Nb3SiC in Cmcm was studied in r2SCAN, where its mean Bader basin volume (Nb) equals 14.1 Å³, its mean Bader basin volume (Si) equals 18.2 Å³ and its mean Bader basin volume (C) equals 11.3 Å³.